Simulation summary

PBEsol on HSE06 geometries predicts that a substitutional Mg impurity at the Zn site adjacent to a vacant Zn site (MgZn–VZn) in wurtzite zinc oxide (charge +1, spin 3/2, about Cs symmetry) has a net spin magnetization summed over all Mg sites of 0.00 electrons, a net spin magnetization summed over all O sites of 2.60 electrons and a net spin magnetization summed over all Zn sites of 0.40 electrons.

r2SCAN on HSE06 geometries predicts that a vacant Mg site adjacent to a vacant Mg site (VMg–VMg) in rocksalt magnesium oxide (charge -2, spin 1, about D2h symmetry) has a net spin magnetization summed over all Mg sites of -0.02 electrons and a net spin magnetization summed over all O sites of 2.02 electrons.